r2SCAN on HSE06 geometries run on hexagonal GaN, nitrogen–phosphorus defect pair (N_i–P_N), charge 0, spin 1/2, about Cs symmetry, nucleus: N with 1 P at 1.61 Å and 3 Ga at 1.89 to 2.18 Å, part of the defect, 1.61 Å from the atom with the most spin finished: quadrupolar coupling constant CQ for nitrogen-14 = -2.66 MHz, net spin within the atom's Voronoi cell = 0.146 electrons